When monoclinic Mg(ClO4)2·4H2O (No. 12) is calculated with r2SCAN+rVV10, the ΔH_f is -0.9 eV atom⁻¹. Measurements on Mg(ClO4)2(H2O)4 (phase not stated) find a formation enthalpy of -438.6 kcal/mol.
We ran r2SCAN on Li2Sc2ZrSe6 (C2/m) and found that its ΔH_f is -1.8 eV atom⁻¹.
When cubic Cu3Ir4O12 (No. 204) is calculated with r2SCAN, the ΔH_f is -0.8 eV atom⁻¹.
We ran r2SCAN+rVV10 on rhombohedral RaSn3Br8 (No. 166) and found that its ΔH_f is -1.2 eV atom⁻¹.
When orthorhombic Dy4Zn5Ge6 (No. 36) is calculated with r2SCAN, the ΔH_f is -0.6 eV atom⁻¹.
We ran r2SCAN on Ta4NbIn (C2/m) and found that its ΔH_f is 0.0 eV atom⁻¹.
When monoclinic C4H3N5O3 (No. 14) is calculated with r2SCAN+rVV10, the ΔH_f is 0.0 eV atom⁻¹.
When tetragonal Ni5SbSe2 (No. 139) is calculated with r2SCAN+rVV10, the ΔH_f is -0.3 eV atom⁻¹.